DFT results

| formula | symmetry | case | method | remark | result | measured |
|---|---|---|---|---|---|---|
| MgPd₅ | Cmmm | at p = 1.5 GPa | r²SCAN | - | lattice parameter a 3.849 Å; cell length b 11.83 Å; lattice constant c 3.931 Å; mass per unit volume 10.33 g cm⁻³; average nearest-neighbor distance 2.749 Å; min. Pd–1NN distance 2.747 Å | - |
| ordered SrGe₀.₅Si₀.₅N₂ | I4̄ | - | r²SCAN | doubtful | CBM effective mass 0.35 m_0 | - |
| Cd3Zn2Se2Te3 | R3m | - | BEEF-vdW | - | volume 31.7 Å³/atom | - |
| Ga₂AlN₂As | P3m1 | - | OFR2 | - | E_f -0.46 eV per atom | - |
| B₂NP | R3m | - | HSE06 | - | calculated energy band gap 0.96 eV | - |
| YScSi | I4/mmm | - | MACE-MPA-0 (machine-learned potential) | - | incompressibility 72 GPa | - |
| CeC₂ (cerium dicarbide) | I4/mmm | - | HISS | - | calculated energy band gap 0.00 eV | band gap 0 eV (CaC2 type, metallic, no gap) |
| MnCo₅Pt₂ | I4/mmm | - | MGGAC | - | near-Fermi-level density of states (DOS, window half-width ≈ 0.4 eV) 0.479 states/eV per atom; degree of spin polarisation around EF -39.37 %; largest local magnetic moment (spin contribution) 3.692 μ_B | - |
| CuHf₂Sb₃ | P4̄m2 | - | HSE06 | - | min. optical phonon freq. at Γ (imag. as negative) 61.40 cm^-1 | - |
| TiNbCr₄ | F4̄3m | - | HSE06 | - | near-Fermi-level density of states (DOS, window half-width ≈ 0.2 eV) 0.408 states/eV per atom | - |
| SnPb₄Se₂Te₃ | R3m | - | PBEsol | - | volume 30.9 Å³/atom | - |
| AlSc₃Ru₂ | P4/mmm | - | r²SCAN | - | E_f -0.64 eV per atom | - |
| Si₂CN₄ | Aea2 | (001) in-plane biaxial strain of +0.5% | HSE06 | - | calculated energy band gap 5.79 eV | - |
| Cs₄H₂ClBr | P2/m | at p = 6 GPa | mBEEF | - | volume 30.3 Å³/atom | - |
| Mn₂FeCoNi₈ | Fmmm | - | PBEsol | not the ground state | volume 10.5 Å³/atom | - |
| Ba3Sn2S7 | I4/mmm | - | revTPSS | doubtful: it includes the strain energy of another functional's geometry | E_f -1.35 eV per atom | - |
| Ge3As4 | I-43d | on the lattice of Zr3As4 | HSE06 | - | near-Fermi-level density of states (DOS, window half-width ≈ 0.4 eV) 0.272 states/eV per atom | - |
| YNbO₄ (yttrium niobate) | Cmmm | - | HSE06 | - | E_f -3.14 eV per atom | - |
| Al₂B₂N₂SbAs | Cm | lattice fixed to that of Ga₂B₂N₂SbAs | vdW-DF-cx | - | near-Fermi-level density of states (DOS, window half-width ≈ 0.2 eV) 0.050 states/eV per atom | - |
| Ca₂ThTe₃S | Amm2 | - | r²SCAN+D3(BJ)-ATM | - | average high-frequency dielectric constant 5.970; directionally averaged long-wavelength refractive index 2.443 | - |
| CsGeBr₃ (cesium germanium bromide) | Pnma | - | AM05 | - | calculated smallest valence-to-conduction band gap at the same k-point 2.703 eV | - |
| AgIn₅S₈ | P4̄2m | - | SCAN | doubtful: it includes the strain energy of another functional's geometry | E_f -0.66 eV per atom | - |
| MnAlTe | F4̄3m | - | PBEsol | not the ground state | net spin moment 1.24 μB/atom | - |
| Au₃Pd₂In | P6̄m2 | - | r²SCAN | without LO-TO splitting | top zone-centre optical mode 211 cm^-1 | - |
| CuCrSe2 | R3m | at 5 GPa | LDA | - | near-Fermi-level density of states (DOS, window half-width ≈ 0.2 eV) 0.228 states/eV per atom; mean Fermi velocity ⟨vF⟩ 1.968 10⁵ m/s; degree of spin polarisation around EF 56.20 %; largest local magnetic moment (spin contribution) 2.710 μ_B | - |
| ordered In₀.₂Al₀.₈Sb₀.₂As₀.₈ | Imm2 | at p = 6 GPa | r²SCAN | doubtful | static εr 10.9 | - |
| Mn2SiSe4 | Cmmm | - | HSE06 | - | E_f -0.72 eV per atom | - |
| CaPd₂AsP₃ | Imm2 | - | r²SCAN | - | volume 19.8 Å³/atom | - |
| ordered Ti₀.₅Hf₀.₅Zn₂ | F4̄3m | - | HSE12 | - | calculated energy band gap 0.00 eV | - |
| Ba2AgAs | Fm-3m | - | HSE06 | - | calculated energy band gap 0.51 eV | - |
| MgZrZn | P4/nmm | - | BLYP | - | near-Fermi-level density of states (DOS, window half-width ≈ 0.2 eV) 0.607 states/eV per atom | - |
| PtAgCu2 | I4/mmm | - | r²SCAN+D3(BJ) | - | volume 13.5 Å³/atom | - |